Simulation summary

compound  case  functional  remark  transition level above valence band of amorphous Al2O3 (+1/-1) [eV]  transition level below conduction band of amorphous Al2O3 (+1/-1) [eV]  transition level above valence band of amorphous SiO2 (+1/-1) [eV]  transition level below conduction band of amorphous SiO2 (+1/-1) [eV]
interstitial-type H defect near the boundary of non-crystalline Al₂O₃ on non-crystalline SiO₂  host a-SiO₂, depth from interface 1: 4.7 Å, bonded neighbors: 1 O at q = +1, 1 Si at q = -1  HSE  one site in one model; includes a wider rearrangement of the stack; not converged with the cell's size; this method missed its lab check  4.12  1.32  4.63  2.84